DFT results

Q: What does scalar-relativistic r2SCAN give for a two-atom system of uncharged Sc and As in free space (lowest of the calculated electronic states)?
A: The energy of the highest occupied orbital at an internuclear distance of 0.25 Å is -5.72 eV, the energy of the highest occupied orbital at an internuclear distance of 0.3 Å is -4.92 eV, the energy of the highest occupied orbital at an internuclear distance of 0.35 Å is -4.70 eV, the energy of the highest occupied orbital at an internuclear distance of 0.4 Å is -5.01 eV, the energy of the highest occupied orbital at an internuclear distance of 0.45 Å is -4.81 eV and the energy of the highest occupied orbital at an internuclear distance of 0.5 Å is -3.96 eV.

Task: estimate the scalar-relativistic r2SCAN result for a two-atom system of uncharged Rb and Sr in free space (lowest of the calculated electronic states).
Answer: energy of the highest occupied orbital at an internuclear distance of 0.3 Å -3.96 eV, energy of the highest occupied orbital at an internuclear distance of 0.35 Å -5.03 eV, energy of the highest occupied orbital at an internuclear distance of 0.4 Å -4.56 eV, energy of the highest occupied orbital at an internuclear distance of 0.45 Å -4.16 eV, energy of the highest occupied orbital at an internuclear distance of 0.5 Å -2.97 eV and energy of the highest occupied orbital at an internuclear distance of 0.6 Å -2.90 eV